Computed values

Compound & Symmetry & Case & Functional & Remark & Result \\
\hline
wurtzite AlN & P6$_{3}$mc & $\mathrm{Pd_{Al}}$, net spin 1 μB at charge -2 and 0 μB at charge -3 & r2SCAN & such values missed their lab check & lattice relaxation energy in charge state -2, starting from the relaxed structure of charge state -3 0.76 eV; Huang–Rhys S of the final charge state -2 after a vertical transition at the geometry of charge state -3 32; ħω_eff, charge state q = -2, along the -2/-3 configuration coordinate 19 meV; lattice relaxation energy in charge state -3, starting from the relaxed structure of charge state -2 0.86 eV; Huang–Rhys S of the final charge state -3 after a vertical transition at the geometry of charge state -2 33; ħω_eff, charge state q = -3, along the -2/-3 configuration coordinate 21 meV \\
low quartz (SiO$_{2}$) & - & ($\mathrm{Li_{i}}$ + $\mathrm{C_{O}}$) complex, net spin 1 μB at charge 0 and 0 μB at charge -1 & r2SCAN & such values missed their lab check & lattice relaxation energy in charge state 0, starting from the relaxed structure of charge state -1 1.16 eV; Huang–Rhys S of the final charge state 0 after a vertical transition at the geometry of charge state -1 22; ħω_eff, charge state q = 0, along the 0/-1 configuration coordinate 43 meV; lattice relaxation energy in charge state -1, starting from the relaxed structure of charge state 0 1.20 eV; Huang–Rhys S of the final charge state -1 after a vertical transition at the geometry of charge state 0 21; ħω_eff, charge state q = -1, along the 0/-1 configuration coordinate 47 meV \\
wurtzite BeO & - & $\mathrm{V_{O}}$, net spin 0 μB at charge +2 and 1 μB at charge +1 & DD-r2SCAN & such values missed their lab check & lattice relaxation energy in charge state +2, starting from the relaxed structure of charge state +1 2.09 eV; Huang–Rhys S of the final charge state +2 after a vertical transition at the geometry of charge state +1 30; ħω_eff, charge state q = +2, along the +2/+1 configuration coordinate 63 meV; lattice relaxation energy in charge state +1, starting from the relaxed structure of charge state +2 2.07 eV; Huang–Rhys S of the final charge state +1 after a vertical transition at the geometry of charge state +2 26; ħω_eff, charge state q = +1, along the +2/+1 configuration coordinate 73 meV \\
cubic Y2O3 & Ia-3 & F on O's site, net spin 0 μB at charge +1 and 1 μB at charge 0 & DD-r2SCAN & from an extrapolated curve; such values missed their lab check & lattice relaxation energy in charge state 0, starting from the relaxed structure of charge state +1 1.29 eV; Huang–Rhys S of the final charge state 0 after a vertical transition at the geometry of charge state +1 34 \\
wurtzite GaN & P6$_{3}$mc & ($\mathrm{Mn_{Ga}}$ + $\mathrm{Ge_{Ga}}$) complex, net spin 4 μB at charge +1 and 5 μB at charge 0 & HSE06 & such values missed their lab check & lattice relaxation energy in charge state +1, starting from the relaxed structure of charge state 0 0.65 eV; Huang–Rhys S of the final charge state +1 after a vertical transition at the geometry of charge state 0 11; ħω_eff, charge state q = +1, along the +1/0 configuration coordinate 53 meV; lattice relaxation energy in charge state 0, starting from the relaxed structure of charge state +1 0.73 eV; Huang–Rhys S of the final charge state 0 after a vertical transition at the geometry of charge state +1 13; ħω_eff, charge state q = 0, along the +1/0 configuration coordinate 52 meV \\
4H-SiC & P6$_{3}$mc & $\mathrm{Fe_{Si}}$, on the hexagonal site of Si, net spin 5 μB at charge -1 and 4 μB at charge -2 & r2SCAN & one charge would lose its carrier to a band; such values missed their lab check & lattice relaxation energy in charge state -1, starting from the relaxed structure of charge state -2 0.22 eV; Huang–Rhys S of the final charge state -1 after a vertical transition at the geometry of charge state -2 2.5; ħω_eff, charge state q = -1, along the -1/-2 configuration coordinate 77 meV; lattice relaxation energy in charge state -2, starting from the relaxed structure of charge state -1 0.22 eV; Huang–Rhys S of the final charge state -2 after a vertical transition at the geometry of charge state -1 2.4; ħω_eff, charge state q = -2, along the -1/-2 configuration coordinate 77 meV \\
rutile TiO$_{2}$ & - & $\mathrm{Co_{Ti}}$, net spin 2 μB at charge +1 and 1 μB at charge 0 & r2SCAN & one charge is never the lowest (negative U); the same atoms are lower as another defect; one charge would lose its carrier to a band; depends on the cell's size; from an extrapolated curve; such values missed their lab check & lattice relaxation energy in charge state +1, starting from the relaxed structure of charge state 0 0.62 eV; Huang–Rhys S of the final charge state +1 after a vertical transition at the geometry of charge state 0 19 \\
monoclinic ZrO$_{2}$ & P2$_{1}$/c & $\mathrm{Sr_{Zr}}$, net spin 1 μB at charge +1 and 0 μB at charge 0 & r2SCAN & the same atoms are lower as another defect; from an extrapolated curve; such values missed their lab check & lattice relaxation energy in charge state +1, starting from the relaxed structure of charge state 0 0.81 eV; Huang–Rhys S of the final charge state +1 after a vertical transition at the geometry of charge state 0 26 \\
alpha-Al2O3 & R-3c & Hf on Al's site next to interstitial H, net spin 0 μB at charge 0 and 1 μB at charge -1 & HISS & such values missed their lab check & lattice relaxation energy in charge state 0, starting from the relaxed structure of charge state -1 1.16 eV; Huang–Rhys S of the final charge state 0 after a vertical transition at the geometry of charge state -1 14; ħω_eff, charge state q = 0, along the 0/-1 configuration coordinate 76 meV; lattice relaxation energy in charge state -1, starting from the relaxed structure of charge state 0 1.15 eV; Huang–Rhys S of the final charge state -1 after a vertical transition at the geometry of charge state 0 14; ħω_eff, charge state q = -1, along the 0/-1 configuration coordinate 75 meV \\
zinc-blende InP & F-43m & In on P's site, net spin 0 μB at charge +4 and 1 μB at charge +3 & HSE06 & one charge is never the lowest (negative U); such values missed their lab check & lattice relaxation energy in charge state +4, starting from the relaxed structure of charge state +3 0.53 eV; Huang–Rhys S of the final charge state +4 after a vertical transition at the geometry of charge state +3 48; ħω_eff, charge state q = +4, along the +4/+3 configuration coordinate 11 meV; lattice relaxation energy in charge state +3, starting from the relaxed structure of charge state +4 0.48 eV; Huang–Rhys S of the final charge state +3 after a vertical transition at the geometry of charge state +4 52; ħω_eff, charge state q = +3, along the +4/+3 configuration coordinate 9 meV \\
diamond cubic Si & Fd$\bar{3}$m & ($\mathrm{Cr_{i}}$ + $\mathrm{Zn_{Si}}$) complex, net spin 3 μB at charge +1 and 4 μB at charge 0 & HSE06 & such values missed their lab check & lattice relaxation energy in charge state +1, starting from the relaxed structure of charge state 0 0.10 eV; Huang–Rhys S of the final charge state +1 after a vertical transition at the geometry of charge state 0 4.7; ħω_eff, charge state q = +1, along the +1/0 configuration coordinate 21 meV; lattice relaxation energy in charge state 0, starting from the relaxed structure of charge state +1 0.10 eV; Huang–Rhys S of the final charge state 0 after a vertical transition at the geometry of charge state +1 4.6; ħω_eff, charge state q = 0, along the +1/0 configuration coordinate 22 meV \\
zinc-blende GaAs & - & $\mathrm{Ti_{i}}$, net spin 2 μB at charge +2 and 3 μB at charge +1 & HSE06 & such values missed their lab check & lattice relaxation energy in charge state +2, starting from the relaxed structure of charge state +1 0.11 eV; Huang–Rhys S of the final charge state +2 after a vertical transition at the geometry of charge state +1 6.1; ħω_eff, charge state q = +2, along the +2/+1 configuration coordinate 17 meV; lattice relaxation energy in charge state +1, starting from the relaxed structure of charge state +2 0.11 eV; Huang–Rhys S of the final charge state +1 after a vertical transition at the geometry of charge state +2 6.0; ħω_eff, charge state q = +1, along the +2/+1 configuration coordinate 18 meV \\
tetragonal TiSrO$_{3}$ & I4/mcm & $\mathrm{Cd_{Ti}}$, net spin 0 μB at charge 0 and 1 μB at charge -1 & r2SCAN & one charge is never the lowest (negative U); depends on the cell's size; may include a distortion of the host itself; from an extrapolated curve; such values missed their lab check & lattice relaxation energy in charge state 0, starting from the relaxed structure of charge state -1 3.79 eV; lattice relaxation energy in charge state -1, starting from the relaxed structure of charge state 0 3.35 eV \\
rock-salt MgO & - & $\mathrm{Mn_{Mg}}$, net spin 3 μB at charge +2 and 4 μB at charge +1 & DD-r2SCAN & such values missed their lab check & lattice relaxation energy in charge state +2, starting from the relaxed structure of charge state +1 1.58 eV; Huang–Rhys S of the final charge state +2 after a vertical transition at the geometry of charge state +1 23; ħω_eff, charge state q = +2, along the +2/+1 configuration coordinate 65 meV; lattice relaxation energy in charge state +1, starting from the relaxed structure of charge state +2 1.80 eV; Huang–Rhys S of the final charge state +1 after a vertical transition at the geometry of charge state +2 27; ħω_eff, charge state q = +1, along the +2/+1 configuration coordinate 63 meV \\
monoclinic HfO$_{2}$ & - & ($\mathrm{V_{O}}$ + $\mathrm{Si_{Hf}}$) complex, on the O site with 3 Hf neighbours at a mean 2.08 Å, net spin 0 μB at charge -2 and 1 μB at charge -3, in a metastable form at charge -3 & HISS & a lower electronic state was found; it has rearranged away from the named sites; one charge is never the lowest (negative U); such values missed their lab check & lattice relaxation energy in charge state -2, starting from the relaxed structure of charge state -3 1.20 eV; Huang–Rhys S of the final charge state -2 after a vertical transition at the geometry of charge state -3 49; ħω_eff, charge state q = -2, along the -2/-3 configuration coordinate 20 meV; lattice relaxation energy in charge state -3, starting from the relaxed structure of charge state -2 0.95 eV; Huang–Rhys S of the final charge state -3 after a vertical transition at the geometry of charge state -2 39; ħω_eff, charge state q = -3, along the -2/-3 configuration coordinate 19 meV \\
hafnon (HfSiO$_{4}$) & - & $\mathrm{Cu_{Hf}}$, net spin 3 μB at charge 0 and 2 μB at charge -1 & r2SCAN & the same atoms are lower as another defect; the spin is unsure; from an extrapolated curve; such values missed their lab check & lattice relaxation energy in charge state 0, starting from the relaxed structure of charge state -1 0.56 eV; Huang–Rhys S of the final charge state 0 after a vertical transition at the geometry of charge state -1 13 \\
rutile SnO$_{2}$ & - & $\mathrm{Rh_{Sn}}$, net spin 1 μB at charge 0 and 0 μB at charge -1 & HISS & such values missed their lab check & lattice relaxation energy in charge state 0, starting from the relaxed structure of charge state -1 0.76 eV; Huang–Rhys S of the final charge state 0 after a vertical transition at the geometry of charge state -1 11; ħω_eff, charge state q = 0, along the 0/-1 configuration coordinate 63 meV; lattice relaxation energy in charge state -1, starting from the relaxed structure of charge state 0 0.78 eV; Huang–Rhys S of the final charge state -1 after a vertical transition at the geometry of charge state 0 11; ħω_eff, charge state q = -1, along the 0/-1 configuration coordinate 64 meV \\
tetragonal ZrSiO$_{4}$ & I4$_{1}$/amd & $\mathrm{V_{Zr}}$, net spin 0 μB at charge -2 and 1 μB at charge -3 & DD-r2SCAN & a lower electronic state was found; one charge is never the lowest (negative U); such values missed their lab check & lattice relaxation energy in charge state -2, starting from the relaxed structure of charge state -3 3.03 eV; lattice relaxation energy in charge state -3, starting from the relaxed structure of charge state -2 5.00 eV \\